Fe1 In1 La2 O6 (P2<sub>1</sub>/c, no. 14), ion: O, by: vacancy, directions: 1 | HSE06 (on a learned potential's structures, which DFT didn't relax again where its forces were small, with any size correction from that potential's own relaxations, and in HSE06's lattice) (remark: here with no correction for the supercell's size) | O vacancy migration barrier along the lowest-energy path (HSE06) 0.46 eV